| crystal | case | theory | remark | result |
|---|---|---|---|---|
| one Ar atom on free-standing monolayer 1H-MoS2 with one Mo vacancy | - | rev-vdW-DF2 on r²SCAN+rVV10 geometries | r2SCAN+rVV10 missed its lab check on the few such cases measured | energy of the physisorbed state relative to the separated adsorbate and surface -0.086 eV |
| AlCl3 adsorbate on Si–CH3-functionalized α-cristobalite SiO2(101) (Si–CH3: 4.9 nm⁻²) | coverage 0.61 per nm², intact | HSE06-D3//r²SCAN+rVV10 | not checked against measurements | E_ads (vs. ½ Al2Cl6) -0.18 eV |
| BH3 adsorbed on bare Rh(111) | coverage 1.01 per nm², intact | rev-vdW-DF2 | the same calculation in r2SCAN+rVV10 missed its lab check | E_ads (vs. ½ B2H6) -1.66 eV |
| one N2 molecule on free-standing monolayer h-BN with a ten-atom hole (two fused rings) whose 8 rim atoms each carry one H | the relaxed defect's two sides differ, and one is called the upper | HSE06-D3(BJ) on r²SCAN+rVV10 geometries | r2SCAN+rVV10 missed its lab check on the few such cases measured | adsorption energy (in its physisorption well on the upper side, negative if bound) -0.113 eV; adsorption energy (in its physisorption well on the way out below, negative if bound) -0.109 eV |